Simulation summary

Task: estimate the hybrid DFT (HSE06) result for PtAgAsS2 [Cmc21].
Answer: calculated smallest valence-to-conduction band separation at the same k-point 1.14 eV

Task: estimate the r2SCAN+rVV10 result for GaInCuLiTe4 [I-4].
Answer: theoretical density 5.38 g/cm³, energy above the convex hull of competing phases 11 meV atom⁻¹ and E_coh 3.20 eV per atom

Q: What does r2SCAN+rVV10 give for the (010) NbCaO3 surface [Pnma]?
A: The E_surf is 1.54 J/m^2.

Q: What does DFT (r2SCAN) give for Ti4MgN5 [Immm]?
A: The bulk elastic modulus is 268 GPa.

Q: What does DFT (r2SCAN) give for the (01-11) U2O2Se surface [P-3m1]?
A: The Ead (intact H2, r2SCAN) is -0.11 eV.

Q: What does r2SCAN+rVV10 give for Nb3FeSe10 [Pm]?
A: The average volume per atom is 21.7 Å³ per atom.

Task: estimate the r2SCAN+rVV10 result for the (31-1) MoNbSr2O6 surface [C2/m].
Answer: work function φ 3.20 eV

Task: estimate the a search for surface states (r2SCAN) result for Al7GaN8 [Cm] (remark: may differ on a face or cut of like energy).
Answer: semilocal-DFT surface bandgap 3.02 eV

Task: estimate the r2SCAN+rVV10 result for SrS2 (strontium disulfide) [I4/mcm].
Answer: modulus of rigidity 33 GPa and modulus of elasticity in tension 83 GPa

Q: What does r2SCANh give for NiMg3O4 [Pm-3m]?
A: The average volume per atom is 9.1 Å³ per atom.

Task: estimate the DFT (r2SCAN) result for the (0001) PbZr2N surface [P63/mmc].
Answer: work function φ 4.67 eV

Q: What does DFT (r2SCAN) give for Pd5Al2Si [Pnma] (no spin)?
A: The ΔEf is -0.77 eV per atom.